- reaction Rh(MeCp)(chd)* → Rh(MeCp)* + chd* on Rh(111) precovered with 10.2 H per nm², 1.57 nm² cell, chd: 1,3-cyclohexadiene: RPBE//rev-vdW-DF2 (remark: the saddle is mainly another motion than the bond's breaking; the reactant is unbound in this method, so this means little) transition-state energy relative to the adsorbed reactant 1.54 eV
- reaction Ru(dmbd)(CO)3* → Ru(CH3C(CH)C(CH2)CH3)(CO)3* + H* on Ru(10-15), dmbd: 2,3-dimethylbutadiene: r2SCAN+rVV10//rev-vdW-DF2 (remark: the same calculation in rev-vdW-DF2 missed its lab check; it probably has a faster way to split) transition-state energy relative to the adsorbed reactant 0.62 eV, apparent activation energy relative to the gas-phase reactant -4.98 eV
- the reaction Al(CH3)2* → Al(CH3)* + CH3* on Al-terminated D023-ZrAl3(110): r2SCAN+rVV10//rev-vdW-DF2 (remark: the same calculation in rev-vdW-DF2 missed its lab check) transition-state energy relative to the adsorbed reactant 0.04 eV
- the reaction CHC* → C2* + H* on Al-terminated NiAl(100): optB88-vdW//rev-vdW-DF2 (remark: the same calculation in rev-vdW-DF2 missed its lab check) transition-state energy relative to the adsorbed reactant 1.17 eV
- CH3CH2CH2N(CH3)CH3* dissociation to CH3CHCH2N(CH3)CH3* and H* on NiSi(010) with mixed Ni/Si termination (indexed with b < a < c): RPBE//rev-vdW-DF2 transition-state energy relative to the adsorbed reactant 1.16 eV, apparent activation energy relative to the gas-phase reactant 1.22 eV
- SiH(CH3)3* → Si(CH3)3* + H* on Mo(110) precovered with 2.9 (CH3)3CN/nm², in-plane cell area 1.75 nm²: optB88-vdW//rev-vdW-DF2 (remark: the same calculation in rev-vdW-DF2 missed its lab check on clean surfaces' barriers; the saddle is mainly another motion than the bond's breaking) transition-state energy relative to the adsorbed reactant 0.64 eV
- reaction Ir(EtCp)(cod)* → Ir(EtCp)* + cod* on Ir(211) precovered with 7.7 O per nm², 1.82 nm² cell, cod: 1,5-cyclooctadiene: rev-vdW-DF2 (remark: this method missed its lab check on clean surfaces' barriers) transition-state energy relative to the adsorbed reactant 1.42 eV
- the reaction CH2OH* → CH2* + OH* on Mo/Si-terminated tetragonal MoSi2(110): r2SCAN+rVV10//rev-vdW-DF2 (remark: the same calculation in rev-vdW-DF2 missed its lab check) transition-state energy relative to the adsorbed reactant 0.48 eV